First-principles data

Calculations on the monoclinic Sn₂CaK₂S₄ (010) surface (C2/m, #12) (film 8.1 angstroms in thickness) with PBEsol yield an E_vac − E_VBM of 4.5 eV.

Calculations on the orthorhombic Zn₃S₂Se (110) surface (Cmc2₁, #36) (film 7.6 angstroms in thickness) with HSE12s yield an E_vac − E_VBM of 6.9 eV.

Calculations on a neutral Co vacancy defect (Vac_Co) (next to 6 Al and 2 Ti) in orthorhombic Al₅Co₆Ti (Cmmm, #65) (36-atom cell, chemical potentials of the pure elements) with HSE06 (remark: doubtful: it includes the strain energy of another functional's geometry) yield a formation energy E_f of 0.5 eV.

With r2SCAN+SOC, we obtain for the orthorhombic AgScSe₂ (010) surface (P2₁2₁2₁, #19) (film 9.8 angstroms in thickness) an E_surf of 0.5 J m⁻².

With r2SCAN+rVV10, we obtain for Li at the Mg position (Li_Mg) in rhombohedral MnLa₂MgO₆ (R3̄, #148) (1 in every 4 substituted) a total magnetization of the cell of 11 μ_B and a largest local magnetic moment (spin contribution) of 2.515 μ_B.

With PBEsol, we obtain for neutral Zn on the Mg site (Zn_Mg) (site 1 of 2) in monoclinic Zn₃Cd₃Mg₂O₈ (Pm, #6) (32-atom cell, chemical potentials of the pure elements) a formation energy E_f of 2.4 eV.

With MACE-MPA-0 (machine-learned potential), we obtain for tetragonal CoAgCuCa₂O₂S₂ (I4̄m2, #119) (remark: doubtful: it relaxed to a cell whose proportions differ from the given one's by over 8%) an E_mix (ref. Ca₂Cu₂CoO₂S₂ and Ca₂Ag₂CoO₂S₂, both I4/mmm) of 19.66 meV/atom.

With OFR2, we obtain for orthorhombic Cu₃RuNi₂Co (Imm2, #44) (remark: doubtful: it includes the strain energy of another functional's geometry) a formation energy per atom of 0.2 eV/atom.

With optB88-vdW, we obtain for a thin film exposing the (112̄0) face of ZnBaGe (t ≈ 9 Å, outermost Ba atoms replaced with Ca) (remark: doubtful: so small a gap may close between the k-points) a theoretical bandgap energy of 0.1 eV.

Calculations on the (010) surface of CaBiO2Cl (P21/m) (6.1 Å film) with HSE06 yield an electron affinity (EA) of 1.7 eV.

Calculations on rhombohedral Sn₆AuPd₈ (R3̄, #148) with PET-OMat-S (machine-learned potential) yield a C44 of 21.86 GPa, a Poisson's ratio (Hill) of 0.444, a polycrystalline P-wave velocity of 3.418 km/s, a polycrystalline shear wave velocity of 1.087 km/s and an elastic-constant Debye temperature TD of 136.0 K.

With LDA, we obtain for the trigonal ZrHf₂C₂N (112̄0) surface (P3m1, #156) (film 6.5 angstroms in thickness) an E_vac − EF of 3.1 eV.